Computed values

DFT (r2SCAN) gives the Ta-Pt compound TaPt2 [#63] an average imaginary part of the interband relative permittivity (800–2500 nm) of 7.0.